Simulation summary

| Formula | Space group | Theory | Average spacing between adjacent layers [angstrom] |
|---|---|---|---|
| TiZrHf₂S₈ | P2/m | r²SCAN+D3(BJ) | 5.831 |
| BiSb₃Te₆ | Pm | PBE+D3(BJ) | 10.02 |
| InAgCl₄ | C2/m | PBE+D3(BJ) | 5.786 |
| 1T'-tantalum ditelluride | C2/m | r²SCAN+D3(BJ) | 6.743 |
| MoSeTe | P21/m | PBE+D3(BJ) | 6.503 |
| InSb3Se3Te3 | Pm | PBE+D3(BJ) | 9.570 |
| Hf₃S₄Se₂ | Cm | PBE+D3(BJ) | 5.875 |
| MoSn₂Ti₂Se₁₀ | C2 | rev-vdW-DF2 | 5.902 |